ThAg2Cd [Fm-3m], (211) surface | DFT (r2SCAN) | surface energy per unit area: 1.2 J m-2
orthorhombic Ti3Nb13(013) slab [Amm2, #38] | DFT (r2SCAN) | surface energy per unit area: 2.3 J m-2
orthorhombic AgHgBr3(110) slab [Cmc21, #36] | r2SCAN+D4 | surface energy per unit area: 0.2 J m-2
M'-lutetium tantalate(010) slab | DFT (r2SCAN) | surface energy per unit area: 0.8 J m-2
cubic ruthenium tetroxide(111) slab | r2SCAN+rVV10 | surface energy per unit area: 0.2 J m-2
trigonal ZrGe2O6(11-22) slab [P-31m, #162] | DFT (r2SCAN) | surface energy per unit area: 1.5 J m-2
tetragonal La2ScSi2(111) slab [P4/mbm, #127] | r2SCAN+rVV10 | surface energy per unit area: 1.4 J m-2
monoclinic Ag2HgGeSeS3(110) slab [Cm, #8] | DFT (r2SCAN) | surface energy per unit area: 0.3 J m-2
Y2Co3Si [R-3m], (01-12) surface, no spin | DFT (PBEsol) | surface energy per unit area: 1.7 J m-2
Bi4Sb3Te [Pm], (10-1) surface | RPBE | surface energy per unit area: 0.1 J m-2
Pt5B2 [C2/c], (11-1) surface | r2SCAN+rVV10 | surface energy per unit area: 1.8 J m-2
cubic Ca24Ti3SnO32(110) slab [Pm-3m, #221] | DFT (r2SCAN) | surface energy per unit area: 1.6 J m-2